r²SCAN molecular dynamics predicts that the recoil ejection of Mo from the surface of initially bare Mo(100), then modified (added N: 10.1 per nm²) (kick along the outward normal to the Mo atom, which has 9 Mo-Mo and 4 Mo-N bonds to the surface and lies 0.25 Å below the highest atom, 0.79 nm² cell at 0 K, one trajectory after a recoil of 7.634 eV) has a Mo kinetic energy perpendicular to the surface at 176.58 fs of 0.54 eV and a Mo kinetic energy perpendicular to the surface at 227.11 fs of 0.40 eV.